Calculated properties

| Compound | Case | Theory | Remark | Hirshfeld atomic charge of Mo [e] | Minimum Hirshfeld charge on a single Cl atom [e] | Maximum Hirshfeld partial charge among the Cl atoms [e] | Hirshfeld charge on the trimethylsiloxide ligand [e] | Hirshfeld N_α − N_β for the Mo atom | Least positive Hirshfeld spin population of any chlorine atom |
|---|---|---|---|---|---|---|---|---|---|
| gaseous MoCl5(OSiMe3)⁺ | doublet, cation of: pentachloro(trimethylsiloxo)molybdenum | ωB97X-D3(BJ) | the ion is at best metastable | 0.81 | -0.05 | 0.02 | 0.27 | 0.00 | 0.00 |